Simulation summary

Formula	Space group	Case	Functional	Remark	Result
WSi4C5	No. 160	P-for-Si substitution (site 4 of 4), substituted fraction x = 1/16	GFN1-xTB (tight binding)	doubtful: the cells may differ in a second way, such as a distortion that only some of them made, so their differences needn't come from the stated change	DOS within ~0.4 eV of E_F 0.207 states/eV per atom
BaYAu2	P4/mmm	Ag substituting for Au, 1 in 16	r2SCAN+SOC	-	DOS within ~0.4 eV of E_F 0.700 states/eV per atom
In2Ga3Sb5	No. 22	Ge-for-Sb substitution (next to 4 In and 2 Sb), substituted fraction x = 1/15	PBEsol	-	DOS within ~0.4 eV of E_F 0.402 states/eV per atom
SrAuF4	I4/mcm	Se substituting for F, 1 in 16	r²SCAN	-	DOS within ~0.4 eV of E_F 0.362 states/eV per atom
Sc5SiS5	No. 12	neutral S antisite on the Si site, supercell of 44 atoms	HSE06	-	DOS within ~0.4 eV of E_F 0.226 states/eV per atom
Pt2Ni3CuAl6	No. 8	-	optB88-vdW	-	DOS within ~0.4 eV of E_F 0.305 states/eV per atom
BaAu2In	No. 166	Sr-for-Ba substitution, substituted fraction x = 1/8	optB88-vdW	-	DOS within ~0.4 eV of E_F 0.529 states/eV per atom
LaIr3Zn2	No. 191	-	PBEsol	-	DOS within ~0.4 eV of E_F 0.848 states/eV per atom
Sc14Hf14Ir19Pd2	No. 1	long dopant–dopant distance	r²SCAN	-	DOS within ~0.4 eV of E_F 0.365 states/eV per atom
HfZr4In	No. 10	-	WC	-	DOS within ~0.4 eV of E_F 1.182 states/eV per atom
Sr2Cu4Ga3Sn	P-4m2	Pd substituting for Cu (site 3 of 3), 6.25% Pd	r2SCAN+SOC	-	DOS within ~0.4 eV of E_F 0.426 states/eV per atom
PdNb2S2Se4	C2/m	-	rVV10	-	DOS within ~0.4 eV of E_F 0.222 states/eV per atom
Ti5TaAl2C4	No. 164	neutral Al antisite on the Ti site (site 2 of 3), supercell of 48 atoms	PBEsol	-	DOS within ~0.4 eV of E_F 0.355 states/eV per atom
Y8PtGe3Te4	R-3m	neutral Te vacancy (site 2 of 2), 32-atom cell	r²SCAN	-	DOS within ~0.4 eV of E_F 0.476 states/eV per atom
La2Cu2O5	No. 55	Ca-for-La substitution, substituted fraction x = 1/8	PBEsol	-	DOS within ~0.4 eV of E_F 0.239 states/eV per atom
TaNb3VN5	No. 156	neutral Nb monovacancy (site 1 of 3), supercell of 40 atoms	r2SCAN+D3(BJ)	-	DOS within ~0.4 eV of E_F 0.215 states/eV per atom
Sc2Mn3Fe	P63/mmc	neutral Mn-on-Fe antisite, 36-atom cell	HSE12	-	DOS within ~0.4 eV of E_F 0.508 states/eV per atom; electron spin polarization in an energy window around E_F -47.29 %; cell spin magnetic moment 65.58 Bohr magnetons; largest local spin magnetic moment μ_spin 3.748 Bohr magnetons
ZrGaAl2	No. 139	-	mBEEF	-	DOS within ~0.4 eV of E_F 0.330 states/eV per atom
VRhSb	No. 216	-	HSE12	-	DOS within ~0.4 eV of E_F 0.491 states/eV per atom; electron spin polarization in an energy window around E_F 14.51 %; largest local spin magnetic moment μ_spin 1.933 Bohr magnetons
ZrNbCN	No. 99	-	HSE06	-	DOS within ~0.4 eV of E_F 0.277 states/eV per atom
Ba3Co4Ge4	No. 217	neutral Co antisite on the Ge site, supercell of 33 atoms	SOGGA	-	DOS within ~0.4 eV of E_F 0.857 states/eV per atom; electron spin polarization in an energy window around E_F -13.63 %; cell spin magnetic moment 4.205 Bohr magnetons; largest local spin magnetic moment μ_spin 1.722 Bohr magnetons
Hf3ZrN3	R3m	As substituting for N (site 3 of 3), 1 in 12	r²SCAN	-	DOS within ~0.4 eV of E_F 0.404 states/eV per atom
Ba2TaRuO6	No. 123	neutral H interstitial, supercell of 30 atoms	r²SCAN	-	DOS within ~0.4 eV of E_F 0.107 states/eV per atom; electron spin polarization in an energy window around E_F -56.58 %; cell spin magnetic moment 2 Bohr magnetons; largest local spin magnetic moment μ_spin 0.715 Bohr magnetons
Nb2ReWSe8	No. 8	-	r2SCAN+D3(BJ)	doubtful: the average over energy may be far from the value at the Fermi level itself, and can even change the other way	DOS within ~0.4 eV of E_F 0.331 states/eV per atom
YRhPt	Imma	neutral Y-on-Pt antisite, 36-atom cell	AM05	-	DOS within ~0.4 eV of E_F 0.740 states/eV per atom
TaNiP	Pnma	-	r²SCAN	-	DOS within ~0.4 eV of E_F 0.302 states/eV per atom
V5Ga3	No. 69	neutral vanadium monovacancy (11-fold site), supercell of 32 atoms	PBEsol	-	DOS within ~0.4 eV of E_F 0.785 states/eV per atom
CoTe	P4/nmm	Cl substituting for Te, 1 in 16	LDA	-	DOS within ~0.4 eV of E_F 1.032 states/eV per atom
cubic perovskite BaMoO3	No. 221	Ca-for-Mo substitution, substituted fraction x = 1/8	r²SCAN	-	DOS within ~0.4 eV of E_F 0.347 states/eV per atom
TaVW4Mo2	No. 115	Nb-for-Ta substitution, substituted fraction x = 1/4	r2SCAN+SOC	-	DOS within ~0.4 eV of E_F 0.431 states/eV per atom
CoNi3Al4	No. 65	-	LDA	-	DOS within ~0.4 eV of E_F 0.523 states/eV per atom; electron spin polarization in an energy window around E_F -0.53 %; largest local spin magnetic moment μ_spin 0.144 Bohr magnetons
YPt2Cu	No. 139	Lu-for-Y substitution, substituted fraction x = 1/8	HISS	-	DOS within ~0.4 eV of E_F 0.256 states/eV per atom